Calculated properties

formula & space group & case & functional & remark & surface energy γ [J/m²] \\
\hline
PdNiGeSi & Pmm2 & (110) surface, 9.4 Å film & PBEsol & doubtful: it includes the strain energy of another functional's geometry & 0.90 \\
(001) beta-antimony dioxide surface & C2/c, no. 15 & 9.1 Å film & SevenNet-0 (machine-learned potential) & - & 0.90 \\
(11-20) wurtzite boron nitride surface & - & 8.9 Å film & non-SCC DFTB+LJ (tight binding) & - & 1.48 \\
FeSi-type RuSi & P213 & (001) surface, 9.5 Å film & rSCAN & doubtful: it includes the strain energy of another functional's geometry & 2.29 \\
(010) SnSi$_{3}$CGe$_{3}$ surface & Cm, no. 8 & 3.8 Å film & PET-OMAD-S (machine-learned potential) & - & 0.98 \\
(110) FeCo$_{2}$Pt surface & Pmmm, no. 47 & 8.4 Å film & r2SCAN & doubtful: it includes the strain energy of another functional's geometry & 1.89 \\
(010) ZrTiSi$_{2}$ surface & P2$_{1}$/m, no. 11 & 3.7 Å film & PBE & doubtful: it includes the strain energy of another functional's geometry & 1.83 \\
(010) β-manganese(II) pyrovanadate surface & C2/m, no. 12 & 12.8 Å film & r²SCAN+rVV10 & doubtful: it includes the strain energy of another functional's geometry & 0.92 \\
(11-20) lithium indate surface & R-3m, no. 166 & 9.5 Å film & PBE & doubtful: it includes the strain energy of another functional's geometry & 1.25 \\
(11-20) CoAgCu$_{2}$ surface & P-6m2, no. 187 & 6.5 Å film & MACE-MPA-0 (machine-learned potential) & - & 1.08 \\
Pb2CGe & R3m & (11-20) surface, 6.2 Å film & PBE & doubtful: the cells may differ in a second way, such as a distortion that only some of them made, so their differences needn't come from the stated change & -0.27 \\
(010) TiGeSi surface & Fdd2, no. 43 & 8.6 Å film & PET-OMat-S (machine-learned potential) & - & 1.50 \\
W3Ge2Si4 & C2/m & (110) surface, 7.6 Å film & LDA & - & 2.52 \\
(010) In$_{3}$PAsSb surface & Cm, no. 8 & 6.5 Å film & PBEsol & - & 0.57 \\
(100) HfPtSi$_{2}$ surface & Pmn2$_{1}$, no. 31 & 8.2 Å film & PBE & - & 1.09 \\
(111) fluorite-type nickel disilicide surface & - & 12.4 Å film & rev-vdW-DF2 & doubtful: it includes the strain energy of another functional's geometry & 1.23 \\